First-principles data

Task: estimate the r2SCAN result for orthorhombic Hf₃SiC(010) (Cmcm).
Answer: work function φ 4.82 eV

Q: What does r2SCAN give for orthorhombic MgIrSi(100) (Pnma)?
A: The work function φ is 3.47 eV.